Computed values

- C12H14CdN4O7S in Cc: r2SCAN+rVV10 average Bader charge of Cd 1.32 e, average Bader charge of C 0.16 e, average Bader charge of O -0.67 e, average Bader charge of N -0.21 e, average Bader charge of H 0.17 e, average Bader charge of S 0.01 e
- BiI6KTl2 in No. 146: r2SCAN+rVV10 average Bader charge of K 0.83 e, average Bader charge of Tl 0.62 e, average Bader charge of Bi 1.23 e, average Bader charge of I -0.55 e
- Mg3Pd in No. 62: DFT-r2SCAN average Bader charge of Mg 1.37 e, average Bader charge of Pd -4.10 e
- Mg14VZn in No. 38: DFT-r2SCAN average Bader charge of V -3.56 e, average Bader charge of Zn -2.11 e
- GdSbSc in No. 129: r2SCAN+rVV10 average Bader charge of Gd 1.27 e, average Bader charge of Sc 0.91 e, average Bader charge of Sb -2.13 e
- Ag2Br4Cl in No. 12: r2SCAN+rVV10 average Bader charge of Ag 0.62 e, average Bader charge of Br -0.20 e, average Bader charge of Cl -0.44 e
- MoTa in No. 11: DFT-r2SCAN average Bader charge of Ta 0.47 e, average Bader charge of Mo -0.47 e
- Cl12Rb4SbSc in No. 123: r2SCAN+rVV10 average Bader charge of Rb 0.88 e, average Bader charge of Sc 2.01 e, average Bader charge of Sb 2.33 e, average Bader charge of Cl -0.65 e